Calculated properties

VMnSi4(100) (space group No. 12) (7.5 Å film) was studied in MACE-MPA-0 (machine-learned potential), where its E_surf equals 1.53 J/m².

FeCoB2(100) (space group No. 31) (4.5 Å film) was studied in DFT-PBEsol, where its E_surf equals 3.44 J/m².

lithium gallium disulfide(11-20) (space group No. 156) (15.2 Å film) was studied in DFT (LDA) (remark: doubtful: it includes the strain energy of another functional's geometry), where its E_surf equals 0.41 J/m².

LaCo2Ge2(100) (space group No. 139) (6.0 Å film) was studied in DFT (LDA) (remark: doubtful: it includes the strain energy of another functional's geometry), where its E_surf equals 1.81 J/m².

BaScGa8(010) (space group No. 12) (6.9 Å film) was studied in rev-vdW-DF2 (remark: doubtful: it includes the strain energy of another functional's geometry), where its E_surf equals 0.62 J/m².

α-quartz germanium(IV) oxide(0001) (9.6 Å film) was studied in DFT-PBEsol (remark: doubtful: it includes the strain energy of another functional's geometry), where its E_surf equals 0.50 J/m².

Within DFT-PBEsol, the (100) surface of TaNbN2 (space group Imm2) (5.9 Å film) is found to have an E_surf of 3.27 J/m².

Within MACE-MPA-0 (machine-learned potential), Na4H3F(110) (space group No. 123) (9.6 Å film) is found to have an E_surf of 0.28 J/m².

Within WC, rhombohedral tetraaluminium tricarbide(11-20) (5.0 Å film) (remark: doubtful: it includes the strain energy of another functional's geometry) is found to have an E_surf of 2.23 J/m².

IrCoSi2(100) (space group No. 4) (9.2 Å film) was studied in DFT (r2SCAN) (remark: doubtful: it includes the strain energy of another functional's geometry), where its E_surf equals 2.29 J/m².

α-quartz silicon(IV) oxide(0001) (space group No. 154) (5.5 Å film) was studied in DFT-PBE (remark: doubtful: it includes the strain energy of another functional's geometry), where its E_surf equals 2.21 J/m². In experiments on SiO2 (quartz, P3121), the mean surface energy is 0.78 J/m² (powder).

PdNiBi2(11-20) (space group No. 164) (4.3 Å film) was studied in DFT-PBEsol, where its E_surf equals 0.79 J/m².

palladium diantimonide(001) (space group No. 15) (9.0 Å film) was studied in DFT (LDA) (remark: doubtful: it includes the strain energy of another functional's geometry), where its E_surf equals 0.95 J/m².

Mg2PCl(11-20) (space group No. 187) (9.0 Å film) was studied in DFT-PBEsol, where its E_surf equals 0.20 J/m².

The (010) surface of GaAlSb2 (space group Pmc21) (7.5 Å film) was studied in DFT (r2SCAN), where its E_surf equals 0.56 J/m².

Within SevenNet-0 (machine-learned potential), RuCo3Al4(110) (space group No. 123) (10.1 Å film) is found to have an E_surf of 2.21 J/m².